Task: estimate the DFT-PBE result for ReMoO6 (space group P4/nmm) (remark: doubtful: it includes the strain energy of another functional's geometry).
Answer: total-energy difference E − E(ordered P4212) -13.21 meV atom⁻¹